Calculated properties

HLE17 predicts that Ge5C3 [P-4m2] has a DOS within ~0.2 eV of E$_F$ of 0.239 states/eV per atom.
DFT-PBEsol gives YCu$_2$Al [R$\bar{3}$m] a formation energy from the elements of -0.36 eV/atom.
BEEF-vdW gives LaNaOTe [P4/nmm] (on the lattice of LaNaOSe) a lowest optical phonon frequency at Γ (imaginary shown as negative) of 82.27 1/cm.
DFT-PBEsol gives HfTiGe$_2$C$_4$ [P3m1] (remark: doubtful) a static relative permittivity of 18.8.
GFN1-xTB (tight binding) gives AgBrCl [P2$_1$/m] (remark: doubtful: it relaxed to a cell whose proportions differ from the given one's by over 8%) a DOS within ~0.2 eV of E$_F$ of 0.777 states/eV per atom, a G$_H$ of 8.37 GPa, a Young's modulus E in the Hill approximation of 22.79 GPa and an isotropic Poisson ratio (VRH) of 0.361.
B1WC gives ZrS$_3$ [P2$_1$/m] ((001) in-plane biaxial strain of -3.6%) a calculated VBM–CBM gap of 1.46 eV. Measurements on unstrained ZrS3 (ZrSe3 type, P21/m) find an optical gap of 2.2 eV (optical absorption).
DFT-r2SCAN gives Ag$_2$CdSiSSe$_3$ [Cm] an average volume per atom of 24.8 Å^3/atom.
DFT-PBEsol predicts that Al$_3$PAs$_2$ [I$\bar{4}$m2] has a hole effective mass (harmonic mean over directions) of 0.268 m₀, a G$_H$ of 41.45 GPa, a Young's modulus E in the Hill approximation of 105.4 GPa, a C$_{11}$ of 141.0 GPa and a C$_{12}$ of 32.36 GPa.